| crystal | space group | case | functional | modulus of elasticity in shear [GPa] | E-modulus [GPa] |
|---|---|---|---|---|---|
| DyS2 | P4/nmm, tetragonal | - | r2SCAN | 49 | 125 |
| LiScF4 | I4/mcm, tetragonal | - | r2SCAN | 40 | 107 |
| LiSrCuI4 | Pnma, orthorhombic | - | r2SCAN+rVV10 | 6.1 | 16.9 |
| V-phase Nb4Ni4Si7 | - | - | r2SCAN | 119 | 301 |
| Ti3Al2C4 | R-3m, rhombohedral | - | r2SCAN | 144 | 350 |
| Na2RuONBr5 | Pmn21, orthorhombic | NM calculation | r2SCAN+rVV10 | 4 | 11 |
| MgGa2ZrN4 | R3m, rhombohedral | - | r2SCAN+rVV10 | 88.9 | 230 |
| KIO3 | Cc, monoclinic | - | r2SCAN+rVV10 | 13.8 | 36.3 |
| ThRu3C | Pm-3m, cubic | - | r2SCAN | 111 | 288 |
| MgAu2O4 | C2/c | - | r2SCAN | 58 | 147 |
| RbSbO3 | Fd-3m, cubic | - | r2SCAN | 81 | 201 |
| Rb6CdBr8F32 | P422, tetragonal | - | r2SCAN+rVV10 | 8.2 | 22.2 |